Calculated properties

## TaMoCN (Cm)
PBEsol results
average of the 6 shortest interatomic distances from the Mo site: 2.198 Å

## monoclinic MoPtSe4 (C2/m)
r2SCAN+rVV10 results
average of the 6 shortest interatomic distances from the Mo site: 2.543 Å

## monoclinic ordered MoSe0.25Te1.75 (Pm)
rVV10 results
average of the 6 shortest interatomic distances from the Mo site: 2.741 Å

## monoclinic MoSn3S8 (Pm)
rev-vdW-DF2 results
average of the 6 shortest interatomic distances from the Mo site: 2.449 Å

## monoclinic HfMoTi2O8 (P2)
PBE results
average of the 6 shortest interatomic distances from the Mo site: 2.014 Å